First-principles data

[hybrid DFT (HSE06)] ZnNiHfMg (#216): calculated bandgap energy = 0.00 eV
[DFT (PBEsol)] CsCuF3 (P4/mbm), (101) surface, 11.7 Å film (remark: doubtful): specific surface energy = 0.28 J/m2
[hybrid DFT (HSE06)] SnHfMg2O6 (#146): calculated max. energy gap near EF = 5.686 eV, calculated E_LUMO − E_HOMO = 5.686 eV
[DFT (PBEsol)] AuBe12 (#139), neutral vacant beryllium site (site 2 of 3), 52-atom host supercell: near-Fermi-level density of states (DOS, window half-width ≈ 0.4 eV) = 0.213 states/eV per atom
[DFT (PBEsol)] GeC (#156): calculated max. energy gap near EF = 1.768 eV, calculated E_LUMO − E_HOMO = 1.768 eV
[DFT (r2SCAN)] wolframite-type TaInO4, lutetium-for-tantalum substitution, 1 of 4 replaced: total magnetization of the cell = 2 μB, max. atomic spin moment ms = 0.590 μB
[optPBE-vdW] TiBr2Cl (#40): formation energy = -1.65 eV atom⁻¹
[MACE-MPA-0 (machine-learned potential)] Ir4MgCd2Si (Amm2) (remark: doubtful: it relaxed to a cell whose proportions differ from the given one's by over 8%): Debye temperature derived from elastic moduli = 285.7 K
[HISS] Sn2Au3Sr(100) surface (#12), 8.3 Å thick film (remark: doubtful): near-Fermi-level density of states (DOS, window half-width ≈ 0.2 eV) = 0.215 states/eV per atom
[MACE-MPA-0 (machine-learned potential)] AgNiTi(110) surface (#107), 6.7 Å thick film: specific surface energy = 1.42 J/m2
[optB88-vdW] Sc2GeSe4 (#160): calculated E_LUMO − E_HOMO = 0.028 eV
[hybrid DFT (HSE06)] La5Ge2Te (#69), neutral antisite germanium on the tellurium sublattice, 32-atom cell, μi = μi(pure element) (remark: doubtful: it includes the strain energy of another functional's geometry): formation energy = 1.42 eV